SiH(NMe2)3 adsorbed on hydroxylated rutile SnO2(110), with 4.7 terminal OH and 4.7 bridging OH per nm², coverage 0.78 per nm², intact
functional: r2SCAN+rVV10
remark: not checked against measurements; depends on the slab's thickness; at best metastable, as a reacted form is lower in r2SCAN+rVV10
E$_{ad}$ (negative values indicate attraction to the surface): -0.81 eV